When VCrNi2O6 (P2_1/m) is calculated with r2SCAN, the magnetization M is 0.1 μB per atom. We ran r2SCAN on ordered Si0.125Ge0.875 (Cm) (ε_biax = -2% in the (010) plane) and found that its elastic strain energy is 11.11 meV atom⁻¹ and its mean in-plane stress σ∥ (positive = tensile) is -3.902 GPa. We ran AM05 on LiSn3O4 (Cmmm) (at 20 GPa) and found that its calculated Eg is 0.0 eV. We ran PBE on Ba2CsAsCl2 (P-6m2) (uniaxial strain ∥ [11-20]: +0.75%) (remark: doubtful) and found that its mean electronic dielectric constant ε∞ is 4.708. When CrZrSb2 (P-3m1) is calculated with PBEsol (remark: not the ground state), the magnetization M is 0.7 μB per atom. When HfMoN2 (P-6m2) is calculated with MACE-MPA-0 (machine-learned potential) (remark: doubtful: it relaxed to a cell whose proportions differ from the given one's by over 8%), the lowest zone-center optical phonon frequency (negative if imaginary) is -71.20 1/cm. When NiCoGeSi (Pm) (ε_biax = +2% in the (001) plane) is calculated with PBE, the DOS within ~0.4 eV of EF is 0.395 states/eV per atom, the elastic strain energy is 8.487 meV atom⁻¹ and the mean in-plane stress σ∥ (positive = tensile) is 4.915 GPa. When Sn3S4Se2 (P3m1) (ε_biax = +1.2% in the (0001) plane) is calculated with PBE+D3(BJ), the strain perpendicular to the (0001) plane is -1.218 %. When Al3ScC3 (P-6m2) is calculated with PET-OMat-S (machine-learned potential), the lowest zone-center optical phonon frequency (negative if imaginary) is 51.35 1/cm. We ran PBEsol on MoV2NbSe6 (R3) and found that its volume is 19 Å³ per atom. When NiCo2RuSi4 (R-3m) (uniaxial strain ∥ [11-20]: -3.6%) is calculated with PBEsol, the calculated Eg is 0.0 eV. We ran PBE on ordered HgS0.6Se0.4 (R3m) (remark: without LO-TO splitting) and found that its maximum zone-center phonon frequency (no LO-TO splitting) is 253 1/cm. When NbTaAsP (Cm) (uniaxial strain ∥ [010]: -1.2%) is calculated with r2SCAN, the cell length a is 12.12 Å, the b is 3.352 Å, the c-axis lattice parameter is 10.21 Å, the density is 9.512 g/cc, the nearest-neighbor distance averaged over all atoms is 2.554 Å and the shortest P–neighbor distance in the first coordination shell is 2.524 Å. We ran MACE-MPA-0 (machine-learned potential) on Zn3CdSe3Te (Cm) (uniaxial strain ∥ [010]: -1.2%) and found that its volume is 27 Å³ per atom. When Si2GeO6 (C222) (uniaxial strain ∥ [100]: +2.4%) is calculated with PET-OMat-S (machine-learned potential), the elastic strain energy is 3.212 meV atom⁻¹ and the uniaxial stress (+ tensile, − compressive) is 2.903 GPa. We ran r²SCAN+D4 on Li4AsH (I4_1/a) and found that its static relative permittivity is 17.